Calculated properties

Calculations on V_O with 2 added F near the a-HfO₂/a-In₃GaZn₂O₈ interface (0.5 Å into the amorphous In3GaZn2O8 from interface 1) with HISS (remark: one site in one model; shallow levels aren't counted) yield a lowest-formation-energy charge state across the whole amorphous In₃GaZn₂O₈ band gap of 0.00 e.